compound	system	method	remark	result
InGaZnO₄ quenched into the amorphous state at 3 K ps⁻¹	metal atom (of those within 4 Å) whose 1s level changes most at an O vacancy (charge +2)	r2SCAN ΔSCF	not checked against measurements; a learned potential made the glass; without the cell's charged background, about 0.2 eV higher per unit of positive charge; some sites aren't minima in HSE06; most sites include a lasting rearrangement of the glass	ΔEB(Ga 2p) relative to the Ga average in the defect-free film (mean of 11 sites where the atom is Ga) 0.54 eV; minimum Ga 2p core-level binding-energy shift over 11 Ga sites (relative to the Ga mean in the defect-free film) -0.45 eV; Ga 2p core-level binding energy shift relative to the Ga average in the defect-free film (maximum over 11 sites where the atom is Ga) 1.56 eV; mean Ga 2p core-level binding-energy shift over the 4 sites bonded to 3 O (relative to the Ga mean in the defect-free film) 1.10 eV; mean Ga 2p core-level binding-energy shift over the 5 sites bonded to 4 O (relative to the Ga mean in the defect-free film) 0.10 eV
amorphous GaZnO_x (Ga/Zn = 2/1)	Ga atom (with a share of the trapped electrons; neighbours O at 1.85, 2.00 and 2.00 Å; nearest metal Ga at 2.47 Å; 1.76 Å from the defect) at an O vacancy with one H 3.5 Å away (charge -1; as H on metal; the missing O was bonded to 2 Ga and 1 Zn; the metals nearest to the vacant site are Ga at 1.3 Å, Ga at 1.8 Å, Zn at 2.1 Å, Ga at 3.2 Å and Ga at 3.5 Å)	r2SCAN ΔSCF	not checked against measurements; a learned potential made the glass; metals trap two of the electrons; without the cell's charged background, about 0.2 eV higher per unit of positive charge	gallium 2p core-level binding energy minus its mean value in the film without defects -0.42 eV